DFT results

Q: What does r2SCAN meta-GGA give for a Ga atom (bonded to 4 O; 3.75 Å from the defect) at an O vacancy (charge 0; the missing O was bonded to 1 Ga and 3 Zn; nearest metals Ga at 1.4 Å, Zn at 1.7 Å, Zn at 1.8 Å, Zn at 2.5 Å and Zn at 3.5 Å) in amorphous In-Ga-Zn oxide (In:Ga:Zn = 1:3:6) (remark: such values missed their lab check; a learned potential made the glass; the sign means little, as η is near 1)?
A: The ⁷¹Ga C_Q is 15.7 MHz and the η (EFG) is 0.95.

Q: What does HSE06 on r2SCAN geometries give for a Ga atom (bonded to 4 O at 1.82 to 1.92 Å) in a-In-Ga-O (cation ratio In:Ga = 3:1) (defect-free, quenched sample 5) (remark: such values missed their lab check; a learned potential made the glass)?
A: The ⁷¹Ga C_Q is 22.4 MHz.

Q: What does r2SCAN meta-GGA give for a Ga atom (bonded to 5 O; 3.82 Å from the defect) at interstitial H (charge -1; as a hydroxyl; nearest metals Zn at 2.5 Å, Ga at 2.5 Å, Ga at 2.5 Å, Ga at 2.6 Å and Ga at 2.8 Å) in a-Ga-Zn-O (cation ratio Ga:Zn = 5:1) (remark: such values missed their lab check; a learned potential made the glass; metals trap two of the electrons; includes a lasting rearrangement of the glass)?
A: The ⁷¹Ga C_Q is 11.3 MHz and the η (EFG) is 0.26.

Task: estimate the r2SCAN meta-GGA result for a Ga atom (bonded to 4 O; to 5 O without the defect; 2.88 Å from the defect) at an O vacancy holding two H (charge +2; as one H on metal and a hydroxyl; the missing O was bonded to 3 Ga; nearest metals Ga at 1.7 Å, Ga at 2.1 Å, Ga at 2.9 Å, Ga at 3.3 Å and Ga at 3.4 Å) in amorphous Ga2O3 (remark: such values missed their lab check; a learned potential made the glass; the sign means little, as η is near 1).
Answer: ⁷¹Ga C_Q 28.1 MHz and η (EFG) 0.93